{"compound": "BeCdSe2", "space_group": "Pmn21, No. 31", "system": "(1 0 0) surface plane, slab thickness = 9.7 Å", "method": "r²SCAN+SOC", "IP [eV]": 6.04}
{"compound": "ordered Ba0.5Ca0.5S", "space_group": "P63/mmc, No. 194", "system": "(11-20) surface plane, slab thickness = 8.3 Å", "method": "HSE", "IP [eV]": 4.56}
{"compound": "ClKMoO5P", "space_group": "P4/nmm, No. 129", "system": "(1 0 0) surface plane, slab thickness = 9.7 Å", "method": "r²SCAN+rVV10", "IP [eV]": 5.77}
{"compound": "Ge2K2O7Pb2", "space_group": "P-3, No. 147", "system": "(10-10) surface plane, slab thickness = 15.0 Å", "method": "MS0", "IP [eV]": 4.84}
{"compound": "ordered In0.6Al0.4P0.6Sb0.4", "space_group": "Cm, No. 8", "system": "(0 1 0) surface plane, slab thickness = 6.3 Å", "method": "HSE", "IP [eV]": 5.54}
{"compound": "ordered ZnSe0.4Te0.6", "space_group": "Imm2, No. 44", "system": "(1 0 0) surface plane, slab thickness = 8.3 Å", "method": "HSE12+SOC", "IP [eV]": 6.01}
{"compound": "SrSbO2Cl", "space_group": "Cmcm", "system": "(100) surface, 8.5 Å film", "method": "HSE", "IP [eV]": 6.48}
{"compound": "ordered In0.25Al0.75As0.5Sb0.5", "space_group": "P3m1, No. 156", "system": "(11-20) surface plane, slab thickness = 4.2 Å", "method": "MS-B86bl", "IP [eV]": 5.38}
{"compound": "S3Se5Sn3Ti", "space_group": "Pm, No. 6", "system": "two-dimensional (2D) nanosheet, number of layers: 2", "method": "HSEsol+SOC", "remark": "doubtful", "IP [eV]": 6.51}
{"compound": "AgCdNaSe2", "space_group": "P3m1, No. 156", "system": "(11-20) surface plane, slab thickness = 6.5 Å", "method": "HSE", "IP [eV]": 5.41}
{"compound": "Pb5SSe4", "space_group": "I4/m", "system": "(110) surface, 13.6 Å film", "method": "GGA-PBEsol", "IP [eV]": 4.69}
{"compound": "CdS2TeZn2", "space_group": "P3m1, No. 156", "system": "(11-20) surface plane, slab thickness = 10.2 Å", "method": "SG4", "IP [eV]": 5.23}